First-principles data

When InGa2N3 (Cm) (-2% axial strain in the [010] direction) is calculated with PW91 (remark: doubtful), the hole eff. mass (directional harmonic avg.) is 0.185 m_0.

We ran r²SCAN+D3(BJ) on BiSeI (Pnma) (remark: doubtful) and found that its hole eff. mass (directional harmonic avg.) is 0.758 m_0.

We ran LDA on BN (P-6m2) (-1% biaxial strain parallel to (0001)) (remark: doubtful) and found that its hole eff. mass (directional harmonic avg.) is 0.901 m_0.

We ran r²SCAN+D3(BJ) on ordered W0.5Mo0.5S1.5Se0.5 (Cm) (-0.75% biaxial strain parallel to (100)) and found that its hole eff. mass (directional harmonic avg.) is 0.796 m_0, its strain energy is 1.957 meV per atom and its average in-plane stress (tensile positive) is -2.152 GPa.

We ran PBEsol on an atomically thin sheet of W2MoS3Se3 (remark: doubtful) and found that its hole eff. mass (directional harmonic avg.) is 0.510 m_0.

When ordered Sn0.5Ge0.5S (Cmc2_1) is calculated with LDA, the hole eff. mass (directional harmonic avg.) is 0.263 m_0.

We ran GLLB-SC on MgZnTe2 (P3m1) (+2.4% biaxial strain in the (0001) plane, other dimensions held) and found that its hole eff. mass (directional harmonic avg.) is 0.376 m_0.

We ran LDA+U on ZnSnO2 (I4mm) and found that its hole eff. mass (directional harmonic avg.) is 0.529 m_0.

When ordered Ga0.25Al0.75N (Pm) is calculated with PBE, the hole eff. mass (directional harmonic avg.) is 0.658 m_0.

When 3R-CuInO2 is calculated with LDA (remark: doubtful), the hole eff. mass (directional harmonic avg.) is 2.518 m_0.

We ran PBE on WGePbO6 (P2) (remark: doubtful) and found that its hole eff. mass (directional harmonic avg.) is 4.492 m_0.

When MgLa2O4 (I4/mmm) (+0.8% biaxial strain parallel to (001)) is calculated with PBE (remark: doubtful), the hole eff. mass (directional harmonic avg.) is 2.323 m_0.

We ran PBE on rocksalt RbBr and found that its hole eff. mass (directional harmonic avg.) is 1.547 m_0.

When ScIn3O6 (Cm) is calculated with PBEsol (remark: doubtful: two programs disagree under PBEsol), the hole eff. mass (directional harmonic avg.) is 1.893 m_0.

We ran PBE+D3(BJ) on ordered In0.5Ga0.5Se (R3m) and found that its hole eff. mass (directional harmonic avg.) is 0.121 m_0, its Hill shear modulus is 17.48 GPa, its Young's modulus (Voigt–Reuss–Hill average) is 43.57 GPa, its elastic constant C11 is 75.32 GPa and its elastic constant C12 is 21.58 GPa.

We ran PBEsol on GaAlO3 (Cm) (+1% biaxial strain parallel to (100)) and found that its hole eff. mass (directional harmonic avg.) is 3.422 m_0, its strain energy is 1.531 meV per atom and its average in-plane stress (tensile positive) is 2.627 GPa.

When YAl3InN5 (Imm2) is calculated with PBE, the hole eff. mass (directional harmonic avg.) is 0.430 m_0.

We ran PBEsol on Rb2SnAs2 (Ibam) (on the lattice of Cs2SnAs2) and found that its hole eff. mass (directional harmonic avg.) is 1.188 m_0.

When ordered Na0.75Rb0.25F (Cmmm) is calculated with LDA (remark: doubtful), the hole eff. mass (directional harmonic avg.) is 2.987 m_0.

We ran PBE on AlSc2Ga3N6 (P3m1) and found that its hole eff. mass (directional harmonic avg.) is 0.692 m_0.

When CdSnO3 (C2/m) (-2% biaxial strain parallel to (001)) is calculated with PBE (remark: doubtful), the hole eff. mass (directional harmonic avg.) is 2.139 m_0.

We ran LAK on YInGaN3 (C2/m) and found that its hole eff. mass (directional harmonic avg.) is 0.705 m_0.

When ordered In0.75Al0.25N (Cm) (biaxially strained by +1.5% in the (001) plane, cell otherwise fixed) is calculated with PBEsol, the hole eff. mass (directional harmonic avg.) is 0.152 m_0, the strain energy is 6.341 meV per atom and the average in-plane stress (tensile positive) is 4.727 GPa.

We ran PBE+D3(BJ) on WMoS4 (Pm) (+2.25% biaxial strain in the (001) plane) and found that its hole eff. mass (directional harmonic avg.) is 0.590 m_0, its strain energy is 14.84 meV per atom and its average in-plane stress (tensile positive) is 6.074 GPa.

When Sc2AlN3 (C2/m) is calculated with PBE, the hole eff. mass (directional harmonic avg.) is 0.328 m_0, the Hill shear modulus is 154.5 GPa, the Young's modulus (Voigt–Reuss–Hill average) is 370.3 GPa, the ν_VRH is 0.198 and the polycrystalline P-wave velocity is 9.954 km s⁻¹.

We ran MS2 on B1 KF (pressurized to 8 GPa) (remark: doubtful) and found that its hole eff. mass (directional harmonic avg.) is 2.387 m_0.

When YGaN2 (P3m1) (on the lattice of InGaN2) is calculated with PBE, the hole eff. mass (directional harmonic avg.) is 1.522 m_0.

When MgMnS2 (P-4m2) is calculated with r²SCAN+rVV10, the hole eff. mass (directional harmonic avg.) is 1.622 m_0 and the largest on-site spin moment is 4.139 μB.

We ran r2SCAN on ordered Sc0.5In0.5N (R3m) and found that its hole eff. mass (directional harmonic avg.) is 0.915 m_0.

When GeC (P3m1) (-4.5% biaxial strain in the (0001) plane, other dimensions held) is calculated with LDA, the hole eff. mass (directional harmonic avg.) is 0.523 m_0.

We ran PBEsol on Ce3ZrO8 (C2/c) (+1.2% biaxial strain in the (010) plane) (remark: doubtful) and found that its hole eff. mass (directional harmonic avg.) is 2.110 m_0.

When In2Ga3P5 (R3m) is calculated with PBE, the hole eff. mass (directional harmonic avg.) is 0.186 m_0.